| Crystal | Symmetry | Theory | Electron effective mass for density of states calculations [m0] | N_c at 300 K [per cm³] | ΔE to next CB [eV] | m_h* [m0] | m_h* (DOS) [m0] | Hole effective density of states (Nv) at 300 K [per cm³] |
|---|---|---|---|---|---|---|---|---|
| Ca10(PO4)6S | P-3 | r²SCAN | 0.96 | 2.4e+19 | 1.28 | 18 | 17 | 1.7e+21 |
| ClKO2 | No. 63 | r²SCAN | 1.5 | 4.5e+19 | 0.04 | 1.9 | 1.9 | 6.4e+19 |